compound; symmetry; method; result
Ag2InSnTe4; I-42m; r2SCAN+rVV10; ρλ product along the least favorable axis 118 ×10⁻¹⁶ Ω m²
Rb2GaSb2; Pnma, No. 62; r2SCAN+rVV10; "electron effective mass along the a axis 0.43 m_0; electron effective mass along the b axis 1.3 m_0; electron effective mass me* along the c direction 2.0 m_0"
Ba3Mg2P4; C2/m; r2SCAN+rVV10; "C_abs/V of a small sphere in water (400–700 nm) 5.5 μm²/μm³; C_abs/V of a small sphere in water (700–1350 nm) 0.55 μm²/μm³"
CaZn2Sn2; P4/nmm; r²SCAN; "colour parameter L* 81; a* coordinate in CIELAB color space 0.00; b* value -2; metric chroma C*ab 2"
BaHg2Tl2; P4_2/mnm, No. 136; r²SCAN; "electron occupation of the 6p subshell per thallium atom 2.1; occupied Tl 6p band centre relative to EF -2.63 eV"
YPtAl2; Pnma, No. 62; r²SCAN; "electron occupation of the 4d subshell per yttrium atom 2.1; occupied Y 4d band centre relative to EF -2.43 eV; electron occupation of the 5d subshell per platinum atom 9.0; occupied Pt 5d band centre relative to EF -4.21 eV; electron occupation of the 3p subshell per aluminum atom 2.3; occupied Al 3p band centre relative to EF -3.17 eV"
CsKPtS2; Imm2, No. 44; r2SCAN+rVV10 shifted to the HSE06 gap; "calculated absorption onset relative to the band gap 0.63 eV; energy at which direct absorption first reaches 10 per micrometre 3.52 eV; direct absorption coefficient at 589 nm 0.00 per μm; ideal solar cell efficiency η (thickness L = 0.5 μm, direct absorption) 3.5 %"
C9H7Cl2NO; P-1; HSE; calculated bandgap energy 2.70 eV